Calculated properties

We ran HSE03 on ScYAlN₃ (space group P3m1, trigonal) and found that its computed lowest direct band-gap energy E_dir is 2.398 eV.

When CoAl₄ (space group I4/m, tetragonal) is calculated with r2SCAN meta-GGA, the electronic density of states near the Fermi level (within about 0.2 eV) is 0.414 states/eV per atom, the direction-averaged Drude plasma frequency is 4.971 eV, the in-plane Drude plasma frequency is 4.184 eV, the Drude ħω_p (c-axis component) is 6.255 eV, the mean ρ0 × λ over crystal directions is 14.81 10⁻¹⁶ Ω m² and the basal-plane resistivity scaling figure of merit (ρ0λ) is 19.84 10⁻¹⁶ Ω m².

We ran GFN1-xTB (tight binding) on rocksalt silicon carbide (space group Fm3̄m, cubic) and found that its total energy with respect to the P63mc structure (form 1) is 828.0 meV/atom.

When B2NP (space group Pmc21) is calculated with HSE03, the computed E_gap is 1.47 eV.

We ran SevenNet-l3i5 (machine-learned potential) on TiWCo₆ (space group P6̄m2, hexagonal) and found that its Hill-averaged shear modulus GH is 74.03 GPa, its Hill-averaged Young's modulus is 200.7 GPa, its C11 is 341.4 GPa, its C12 is 200.9 GPa, its C13 is 156.6 GPa and its C33 is 369.5 GPa.

We ran DFT (PBEsol) on NaZnP (space group P4/nmm) and found that its bulk modulus B is 49 GPa.

When InBNP (space group R3m, rhombohedral) is calculated with DFT-LDA, the enthalpy of formation is -0.32 eV/atom.

We ran r2SCAN+rVV10 on GaBNAs (space group P6̄m2, hexagonal) (remark: doubtful: the gap is so narrow that the bands may be inverted) and found that its me* is 0.10 m_0.

When antifluorite magnesium silicide (+2.4% uniaxial strain along [111]) is calculated with r2SCAN meta-GGA, the E_strained − E_unstrained is 4.271 meV/atom and the axial stress under uniaxial loading (tensile positive) is 2.649 GPa.

When InAl2As2Sb (space group I-4m2) is calculated with PBE0@PBE, the computed lowest direct band-gap energy E_dir is 2.014 eV.

When MgPbSe₂ (space group R3̄m, rhombohedral) is calculated with DFT (PBEsol), the Debye temperature derived from elastic moduli is 246.0 K.

We ran PET-OMAD-S (machine-learned potential) on InBN₂ (space group P4̄m2, tetragonal) and found that its Hill-averaged shear modulus GH is 118.8 GPa, its Hill-averaged Young's modulus is 300.7 GPa, its ω_max(Γ) of the simulation cell is 889.6 cm⁻¹, its Poisson's ratio (Hill) is 0.265, its speed of sound (longitudinal, polycrystalline) is 7.609 km/s and its isotropic aggregate VS is 4.300 km/s.